ωB97M-V//ωB97X-D3(BJ) gives gaseous WSCl4 (name: tetrachlorosulfidotungsten) a W 5d contribution to the orbital occupied by the extra electron at the optimized anion geometry of 70 %, a Cl 3p contribution to the orbital occupied by the extra electron at the optimized anion geometry of 27 % and a √⟨r²⟩ of the excess-electron orbital at the anion's equilibrium structure of 1.7 Å.

ωB97M-V//ωB97X-D3(BJ) predicts that gaseous WFCl2 (name: dichlorofluorotungsten) (remark: a ground state's spin is unsure) has a W 5d contribution to the orbital occupied by the extra electron at the optimized anion geometry of 67 %, a Cl 3p contribution to the orbital occupied by the extra electron at the optimized anion geometry of 13 %, a W 6s contribution to the orbital occupied by the extra electron at the optimized anion geometry of 8 %, a F 2p contribution to the orbital occupied by the extra electron at the optimized anion geometry of 7 % and a √⟨r²⟩ of the excess-electron orbital at the anion's equilibrium structure of 1.6 Å.